{"formula": "a shorted capacitor of wurtzite Al0.67Sc0.33N (0001) between Ti-ended TiN(111) electrodes", "case": "6 cation planes thick, ordered alloy with zigzag chains of the rarer cation, rock-salt TiN strained to fit the film, abrupt single-domain model, planes counted from the interface that the polarization points away from", "xc": "r2SCAN+rVV10", "remark": "not checked against measurements; the electrode is strained by up to 5.6%", "polar cation–anion offset (out of plane, cation plane no. 1) [Å]": 0.64, "polar cation–anion offset (out of plane, cation plane no. 2) [Å]": 0.54, "polar cation–anion offset (out of plane, cation plane no. 3) [Å]": 0.55, "polar cation–anion offset (out of plane, cation plane no. 4) [Å]": 0.55, "polar cation–anion offset (out of plane, cation plane no. 5) [Å]": 0.54, "polar cation–anion offset (out of plane, cation plane no. 6) [Å]": 0.57}
{"formula": "parallel-plate capacitor of wurtzite-type Al0.67Sc0.33N(0001) with both Al(111) plates grounded", "case": "8 cation planes thick, ordered alloy with zigzag chains of the rarer cation, fcc Al strained to fit the film, abrupt single-domain model, with 1/3 O added for each outermost cation at its top interface, polarized away from the top interface, planes counted from the interface that the polarization points away from", "xc": "r2SCAN+rVV10", "remark": "not checked against measurements; an electrode reconstructed", "polar cation–anion offset (out of plane, cation plane no. 1) [Å]": 0.45, "polar cation–anion offset (out of plane, cation plane no. 2) [Å]": 0.47, "polar cation–anion offset (out of plane, cation plane no. 3) [Å]": 0.47, "polar cation–anion offset (out of plane, cation plane no. 4) [Å]": 0.47, "polar cation–anion offset (out of plane, cation plane no. 5) [Å]": 0.47, "polar cation–anion offset (out of plane, cation plane no. 6) [Å]": 0.47}
{"formula": "a shorted capacitor of tetragonal (P4mm) BaTiO3 (001) between Ni-ended NiAl(001) electrodes", "case": "16 cation planes thick, ending in TiO2 below and BaO above, CsCl-type NiAl strained to fit the film, abrupt single-domain model, polarized toward the top interface, reached by spontaneous reversal from the opposite polarity, planes counted from the interface that the polarization points away from", "xc": "r2SCAN+rVV10", "remark": "not checked against measurements", "polar cation–anion offset (out of plane, cation plane no. 1) [Å]": 0.12, "polar cation–anion offset (out of plane, cation plane no. 2) [Å]": 0.11, "polar cation–anion offset (out of plane, cation plane no. 3) [Å]": 0.14, "polar cation–anion offset (out of plane, cation plane no. 4) [Å]": 0.12, "polar cation–anion offset (out of plane, cation plane no. 5) [Å]": 0.14, "polar cation–anion offset (out of plane, cation plane no. 6) [Å]": 0.12}
{"formula": "short-circuited capacitor of tetragonal P4mm KNbO3(001) with Rh-terminated RhAl(001) electrodes", "case": "17 cation planes thick, ending in NbO2, CsCl-type RhAl strained to fit the film, abrupt single-domain model, planes counted from the interface that the polarization points away from", "xc": "r2SCAN+rVV10", "remark": "not checked against measurements; the electrode is strained by up to 5.6%", "polar cation–anion offset (out of plane, cation plane no. 1) [Å]": 0.07, "polar cation–anion offset (out of plane, cation plane no. 2) [Å]": 0.11, "polar cation–anion offset (out of plane, cation plane no. 3) [Å]": 0.14, "polar cation–anion offset (out of plane, cation plane no. 4) [Å]": 0.09, "polar cation–anion offset (out of plane, cation plane no. 5) [Å]": 0.14, "polar cation–anion offset (out of plane, cation plane no. 6) [Å]": 0.08}
{"formula": "a shorted capacitor of wurtzite Al0.67Sc0.33N (0001) between Pt(111) electrodes", "case": "12 cation planes thick, ordered alloy with zigzag chains of the rarer cation, fcc Pt strained to fit the film, abrupt single-domain model, planes counted from the interface that the polarization points away from", "xc": "r2SCAN+rVV10", "remark": "not checked against measurements", "polar cation–anion offset (out of plane, cation plane no. 1) [Å]": 0.44, "polar cation–anion offset (out of plane, cation plane no. 2) [Å]": 0.52, "polar cation–anion offset (out of plane, cation plane no. 3) [Å]": 0.51, "polar cation–anion offset (out of plane, cation plane no. 4) [Å]": 0.51, "polar cation–anion offset (out of plane, cation plane no. 5) [Å]": 0.51, "polar cation–anion offset (out of plane, cation plane no. 6) [Å]": 0.51}
{"formula": "a shorted capacitor of tetragonal (P4mm) KNbO3 (001) between SrO-ended SrIrO3(001) electrodes", "case": "17 cation planes thick, ending in NbO2, cubic perovskite SrIrO3 strained to fit the film, abrupt single-domain model, planes counted from the interface that the polarization points away from", "xc": "r2SCAN+rVV10", "remark": "not checked against measurements", "polar cation–anion offset (out of plane, cation plane no. 1) [Å]": 0.12, "polar cation–anion offset (out of plane, cation plane no. 2) [Å]": 0.09, "polar cation–anion offset (out of plane, cation plane no. 3) [Å]": 0.12, "polar cation–anion offset (out of plane, cation plane no. 4) [Å]": 0.08, "polar cation–anion offset (out of plane, cation plane no. 5) [Å]": 0.12, "polar cation–anion offset (out of plane, cation plane no. 6) [Å]": 0.07}
{"formula": "a shorted capacitor of polar (Pca21) Hf0.5Zr0.5O2 (111) between Mo-ended MoN(0001) electrodes", "case": "6 cation planes thick, ordered alloy, NiAs-type MoN strained to fit the film, abrupt single-domain model, polarization counted from cubic fluorite, planes counted from the interface that the polarization points away from", "xc": "r2SCAN+rVV10", "remark": "not checked against measurements; the electrode is strained by up to 5.4%", "polar cation–anion offset (out of plane, cation plane no. 1) [Å]": 0.15, "polar cation–anion offset (out of plane, cation plane no. 2) [Å]": 0.16, "polar cation–anion offset (out of plane, cation plane no. 3) [Å]": 0.15, "polar cation–anion offset (out of plane, cation plane no. 4) [Å]": 0.15, "polar cation–anion offset (out of plane, cation plane no. 5) [Å]": 0.15, "polar cation–anion offset (out of plane, cation plane no. 6) [Å]": 0.11}
{"formula": "a shorted capacitor of polar (Pca21) Hf0.5Zr0.5O2 (111) between Ru(0001) electrodes", "case": "6 cation planes thick, ordered alloy, hcp Ru strained to fit the film, abrupt single-domain model, polarization counted from cubic fluorite, polarized from bottom to top, with one added O atom in the bottom electrode, one per 45 Å², neutral cell, planes counted from the interface that the polarization points away from", "xc": "r2SCAN+rVV10", "remark": "not checked against measurements", "polar cation–anion offset (out of plane, cation plane no. 1) [Å]": 0.15, "polar cation–anion offset (out of plane, cation plane no. 2) [Å]": 0.18, "polar cation–anion offset (out of plane, cation plane no. 3) [Å]": 0.18, "polar cation–anion offset (out of plane, cation plane no. 4) [Å]": 0.18, "polar cation–anion offset (out of plane, cation plane no. 5) [Å]": 0.17, "polar cation–anion offset (out of plane, cation plane no. 6) [Å]": 0.22}